Computed values

- diamond-cubic germanium, complex formed by a single vacancy and interstitial F, at the measured lattice, charge -1, spin 1, about Cs symmetry, nucleus: Ge with 3 Ge at 2.47 to 2.53 Å, 3.36 Å from the atom with the most spin: DD-PBE0 on HSE06 geometries (remark: the ground state is unsure; probably depends on the cell's size; the isotropic part lacks core polarization) isotropic ⁷³Ge hyperfine constant -114 MHz, anisotropic ⁷³Ge hyperfine coupling constant b (A∥ = a + 2b) -2.43 MHz